First-principles data

With SevenNet-0 (machine-learned potential), we obtain for the (101) surface of V-Mn-Ru compound V$_5$MnRu$_4$ (space group No. 123) (11.5-Å-thick slab) a surface energy of 2.97 J/m².

Calculations on the (110) surface of Ru-Pt compound RuPt$_8$ (space group No. 139) (17.6-Å-thick slab) with HISS (remark: doubtful: it includes the strain energy of another functional's geometry) yield a surface energy of 1.95 J/m².

Calculations on an inverse Heusler Fe$_2$CoAl(110) slab (4.0-Å-thick slab) with HISS (remark: doubtful: it includes the strain energy of another functional's geometry) yield a surface energy of 1.63 J/m².

Calculations on a C14 TaV$_2$(10$\bar{1}$0) slab (8.7-Å-thick slab) with BEEF-vdW (remark: doubtful: it includes the strain energy of another functional's geometry) yield a surface energy of 2.87 J/m².

With DFT-PBEsol, we obtain for the (10$\bar{1}$0) surface of Zr-Cu-Sn compound ZrCu$_2$Sn (space group No. 194) (7.4-Å-thick slab) a surface energy of 1.90 J/m².

With r2SCAN+D3(BJ), we obtain for the (100) surface of SrAuP (space group I41md) (4.3 Å film) a surface energy of 1.06 J/m².

Calculations on a Ba$_3$Al$_2$GeSi(100) slab (space group No. 44) (10.7-Å-thick slab) with DFT-PBEsol yield a surface energy of 0.87 J/m².

With SevenNet-l3i5 (machine-learned potential), we obtain for the (100) surface of Pt-Cu-Al compound PtCu$_2$Al (space group No. 119) (7.5-Å-thick slab) a surface energy of 1.65 J/m².

With r2SCAN+rVV10, we obtain for the (11$\bar{2}$0) surface of Co-Zn compound Co$_3$Zn (space group No. 187) (5.0-Å-thick slab) (remark: doubtful: it includes the strain energy of another functional's geometry) a surface energy of 2.32 J/m².

With HSEsol, we obtain for a D019 Co$_3$Pt(0001) slab (8.2-Å-thick slab) (remark: doubtful: it includes the strain energy of another functional's geometry) a surface energy of 1.51 J/m².

With PET-MAD-S 1.6 (machine-learned potential), we obtain for a Cd$_2$Hg$_3$STe$_4$(010) slab (space group No. 8) (4.5-Å-thick slab) a surface energy of 0.18 J/m².

Calculations on the (110) surface of strontium zirconium oxide Sr$_2$Zr$_3$O$_8$ (space group No. 12) (16.9-Å-thick slab) with DFT (r2SCAN) yield a surface energy of 1.06 J/m².

Calculations on the (100) surface of NiBi (nickel bismuthide) (space group No. 63) (7.4-Å-thick slab) with DFT (LDA) (remark: doubtful: it includes the strain energy of another functional's geometry) yield a surface energy of 1.07 J/m².

Calculations on a beta-niobium subcarbide(10$\bar{1}$0) slab (20.2-Å-thick slab) with vdW-DF3-opt1 (remark: doubtful: it includes the strain energy of another functional's geometry) yield a surface energy of 3.25 J/m².

With PET-OMAD-S (machine-learned potential), we obtain for the (010) surface of zirconium titanium carbide Zr$_2$Ti$_3$C$_5$ (space group No. 71) (8.9-Å-thick slab) a surface energy of 1.79 J/m².

Calculations on a LaAsS(010) slab (space group No. 62) (5.9-Å-thick slab) with PET-OMat-S (machine-learned potential) yield a surface energy of 1.13 J/m².